DFT results

Q: What does r2SCAN on r2SCAN+rVV10 geometries give for an unsupported 6-cation-layer HfO2 (101) slab cleaved from the tetragonal P42/nmc phase (both faces clean, 1 O vacancy and 1 substitutional Be (Hf site, mid-film) per 45 Å² cell, (hkl) in the 3.6 × 3.6 × 5.2 Å setting) (remark: not checked against measurements; the doped film is only metastable)?
A: The solution energy (taking up wurtzite BeO and giving off monoclinic HfO2) is 2.957 eV per Be and the unsigned change in vacuum-level step relative to the undoped film is 0.38 eV.